TiSnPtSe6 (Cm); r²SCAN (remark: doubtful); average electron effective mass: 0.54 m₀
ordered Mg$_{0.6}$Zn$_{0.4}$O (C2/m); GGA-PBEsol; average electron effective mass: 0.29 m₀
GaAl$_3$B$_2$As$_6$ (Cm); GGA-PBE; average electron effective mass: 0.21 m₀
Ba$_4$Zn$_2$BiSb$_3$ (Cm); GGA-PBE (remark: doubtful: the gap is so narrow that the bands may be inverted); average electron effective mass: 0.57 m₀
GeHfN$_2$O (Cm); GGA-PBE; average electron effective mass: 0.50 m₀
BeZnSTe (Cm); GGA-PBEsol (remark: doubtful); average electron effective mass: 0.37 m₀
Sc3Al2GaN6 (C2/m); GGA-PBE (remark: doubtful); average electron effective mass: 0.42 m₀
Ge2SSe (P21/m); rev-vdW-DF2; average electron effective mass: 0.25 m₀
ordered As$_2$S$_{1.5}$Se$_{1.5}$ (Cm); r²SCAN+rVV10; average electron effective mass: 0.27 m₀
InGaSeTe (R3m), nanosheet, number of layers: 2; GGA-PBEsol; average electron effective mass: 0.13 m₀
WMoS$_3$Se (Cm); LDA (remark: doubtful); average electron effective mass: 0.65 m₀
Sn$_3$SiGe$_2$C$_6$ (Cm); GGA-PBE (remark: doubtful); average electron effective mass: 0.32 m₀